Within DFT (r2SCAN), F at the bcc Mo Σ11 (113)[1-10] symmetric tilt boundary (most stable site, one solute atom per 0.99 nm²) is found to have a distance from the F solute to the nearest Mo atom of 2.15 angstrom, a net Bader charge of the F solute of -0.82 e and a V_Vor(F solute) of 13.9 Å³.